DFT results

| Formula | Symmetry | System | Method | Calculated band gap [eV] | measured |
|---|---|---|---|---|---|
| zinc blende ZnO | - | - | HSE06@PBE | 2.34 | band gap 3.27 eV (zinc blende) |
| ZnGeCl6 | - | sheet | GLLB-SC | 4.46 | - |
| monoclinic Hg4ZnCdTe6 | No. 5 | - | HSE06@PBE | 1.12 | - |
| rhombohedral Zr3N2 | No. 167 | (0001) surface, 7.9 Å slab | LDA | 0.00 | - |